First-principles data

1. carbon (space group Fd-3m), Al–vacancy pair (V(C)–Al(C)), charge 0, spin 1/2, about Cs symmetry, nucleus: C with 4 C at 1.53 to 1.54 Å, 2.45 Å from the atom with the most spin, mean of 4 alike: HSE06 A(¹³C) principal value (smallest in magnitude) 10.1 MHz, principal ¹³C hyperfine coupling constant of intermediate magnitude 10.4 MHz, largest-magnitude principal component of the carbon-13 HFC tensor 20.2 MHz, core polarisation term of the ¹³C isotropic HFCC -3.29 MHz
2. 4H-SiC (space group P63mc), Mg on Si's site, 4H polytype, charge -1, spin 1/2, on the quasi-cubic site of Si, about Cs symmetry, nucleus: C with 4 Si at 1.87 to 1.90 Å, 6.4 Å from the atom with the most spin, mean of 2 alike: HSE06 A(¹³C) principal value (smallest in magnitude) -0.55 MHz, principal ¹³C hyperfine coupling constant of intermediate magnitude -0.56 MHz, largest-magnitude principal component of the carbon-13 HFC tensor 7.34 MHz, core polarisation term of the ¹³C isotropic HFCC -2.96 MHz